compound & symmetry & case & functional & remark & result \\
\hline
single phosphorus atom on the (0001) face of osmium & - & - & transition-state theory on PBEsol with r2SCAN+rVV10's prefactor & the same calculation in r2SCAN+rVV10 missed its lab check on barriers & jump rate per path along the easiest diffusion direction at 25 °C 11000 s⁻¹; jump rate per path along the easiest diffusion direction at 100 °C 640000 s⁻¹; jump rate per path along the easiest diffusion direction at 250 °C 6.4e+07 s⁻¹; jump rate per path along the easiest diffusion direction at 400 °C 8.3e+08 s⁻¹ \\
near-interface O vacancy with 2 N substituted for 2 O beside it, for amorphous HfO2 on amorphous In2O3 & - & distance from interface 1 into the amorphous In2O3: 6.5 Å & hybrid DFT (HSE06) & one site in one model; shallow levels aren't counted; involves a charge at which two N have bonded as N2 or its anion; the defect moves or rebonds away from this site; includes a wider rearrangement of the stack & charge state stable throughout the band gap of amorphous In2O3 6 e \\
Ge(001)-(2×1):H surface, apart from the reacting sites & - & reaction AsH2* + H* → AsH* + H2(g) (elimination from an adsorbed fragment; the group's H leaves with the other site's H) at the two atoms of one dimer (Ge-AsH2 and Ge-H), A = 2.56 nm² per surface cell & RPBE//r2SCAN+rVV10 & not checked against measurements & Ea 1.51 eV; effective energy barrier including the desorption step (largest climb from any state to any later state) 1.51 eV \\
diamond cubic Si & Fd-3m & Ge on Si's site next to interstitial Cu, charge 0, spin 1/2, about C2v symmetry, nucleus: Cu with 9 Si at 2.42 to 2.76 Å and 1 Ge at 2.79 Å, part of the defect and with the most spin & DD-PBE0 on HSE06 geometries & not checked against measurements; probably depends on the cell's size & nuclear quadrupole coupling constant e²qQ/h of ⁶³Cu 1.02 MHz \\
cubic AsB & - & Pt_{B} & hybrid DFT (HSE06) & - & most positive stable charge 1 e; lowest stable charge state q -1 e \\
an extra Ag atom in amorphous W64B20N16 & - & relaxed from the largest voids, mean over sites & DFT (r2SCAN) & not checked against measurements; a learned potential made the glass; the glass settled further at some sites & heat of solution relative to bulk Ag 2.05 eV \\
NTa & P-6m2 & Ir_{Ta} & DFT (r2SCAN) & not checked against measurements; may not be converged with the cell's size & defect formation energy of dissolved Ir, chemical potentials fixed by bulk Ir and bulk Ta 5.08 eV \\
amorphous Ga-Zn oxide (Ga:Zn = 2:1) & - & Zn atom (neighbours O at 1.89, 1.96, 1.98 and 2.05 Å; nearest metal Ga at 2.98 Å; 2.34 Å from the defect) at interstitial H (charge +1; as a hydroxyl; nearest metals Zn at 2.3 Å, Ga at 2.4 Å, Zn at 2.5 Å, Ga at 2.7 Å and Ga at 3.2 Å) & LAK ΔSCF on r2SCAN geometries & not checked against measurements; a learned potential made the glass; includes a lasting rearrangement of the glass; without the cell's charged background, about 0.2 eV higher per unit of positive charge & Zn 2p binding energy relative to the average for zinc in the defect-free film 0.19 eV \\